Computed values

Compound, Space group, Functional, Remark, Energy of formation [eV per atom]
WRu₃O₈, Cmmm, r²SCAN, doubtful: it includes the strain energy of another functional's geometry, -1.50
ZnNb₂Se₆, P4₂/mnm, rSCAN, doubtful: it includes the strain energy of another functional's geometry, -0.63